{"compound": "α-alumina", "space_group": "No. 167", "system": "C substitutional on O, net magnetization 0 μB (q = +4), 1 μB (q = +3)", "method": "HISS", "remark": "it has rearranged away from the named sites; the same atoms are lower as another defect; an unsure charge correction; such values missed their lab check", "vertical photoluminescence energy for electron capture at charge +4 [eV]": 5.33, "vertical absorption energy for exciting an electron from the defect at charge +3 to the conduction band [eV]": 9.25, "vertical emission energy for radiative capture of a hole by the defect in charge state +3 [eV]": 0.19, "vertical photoionisation energy for hole release from charge state +4 [eV]": 4.12}
{"compound": "ZrO2(001) (monoclinic, hydroxylated, bridging OH at 7.5 nm⁻²)", "system": "O atom (in C4H13HfN2O; bonded to H and Hf, and to Zr of the surface) of the adsorbed product of the step O-Hf(NMe2)3* + H2O → O-Hf(NMe2)2(OH)* + HNMe2 (earlier: Hf(NMe2)4 binds at O-H and loses NMe2 as HNMe2), 0.93 nm⁻² coverage", "method": "r2SCAN ΔSCF on r2SCAN+rVV10 geometries", "remark": "not checked against measurements; the product may have lower forms", "O 1s CLS relative to O coordinated to 2 H in an isolated H2O molecule [eV]": -3.18, "ΔBE_initial(O 1s) vs. O bonded to 2 H in H2O(g) [eV]": 0.11, "final-state term of ΔBE(O 1s) vs. gas-phase H2O (reference O bonded to 2 H) [eV]": -3.29}
{"compound": "α-cristobalite SiO2(101) with 4.9 single silanols per nm²", "system": "reaction O-Sb(NMe2)2* + H → O-Sb(NMe2)(NMeCH2)* + H2 (hydrogen abstraction by a radical; following O-H* + Sb(NMe2)3 → O-Sb(NMe2)2* + HNMe2; the grafted Sb is bonded to one O of the surface), 1.63 nm² cell", "method": "ωB97M-V//r2SCAN+rVV10", "remark": "not checked against measurements", "activation energy with respect to the adsorbed reactant [eV]": 0.08, "ΔE‡ measured from the infinitely separated reactants [eV]": 0.25, "backward barrier from an intermediate [eV]": 0.76, "overall barrier height, largest energy difference between any state and a later, higher one, counting desorption [eV]": 0.25}
{"compound": "tungsten (W)", "space_group": "No. 223", "system": "A15 phase, under uniaxial tensile stress along [110]", "method": "r2SCAN meta-GGA", "transverse strain ε_[001] under an applied tensile strain of 15% [%]": -2.2}